Computed values

Q: What does DFT (PBEsol) give for platinum replacing rhodium at the pure edge (1/2)⟨110⟩ dislocation in cubic rhodium metal (#225) (b = 1/2⟨110⟩, line direction ⟨112⟩, slip plane (111), defect spacing of 9.3 Å along the line)?
A: The distance from Pt to its nearest atom (in the bulk) is 2.69 Å and the Löwdin charge of Pt (in the bulk) is 0.30 e.